Simulation summary

1. CdNi3O4 (cadmium nickel oxide) in Pm-3n, no. 223: PBEsol+DMFT computed electronic band gap 1.04 eV
2. BaTaO3 (barium tantalum oxide) in Pm-3m, no. 221: PBEsol+U average DOS within approximately ±0.2 eV of the Fermi level 0.229 states/eV per atom
3. Y2IrZn in P4/mmm: HSE cell volume per atom 21.6 Å3/atom
4. SnSi4Ge4C in Cm, no. 8, biaxial ε∥ = +2.25%, (100) plane: PET-OMat-S (machine-learned potential) cell volume per atom 21.1 Å3/atom
5. C4H4O2 in P2_1, no. 4, biaxial ε∥ = +2%, (001) plane: DD-RSH-CAM computed Eg^dir 7.576 eV
6. NiRhF6 (nickel rhodium fluoride) in P-31c, no. 163: HSE computed electronic band gap 1.97 eV
7. Ba3Hf2S7 (barium hafnium sulfide) in I4/mmm, no. 139, sheared by +1.2% between the [110] and [001] axes: HSE computed Eg^dir 1.780 eV, E(ε) − E(0) 0.319 meV/atom, shear stress σs 0.322 GPa
8. intermetallic Ta2Ru4NiPt in P4/mmm, no. 123: AM05 (remark: doubtful: it includes the strain energy of another functional's geometry) formation energy from the elements -0.34 eV per atom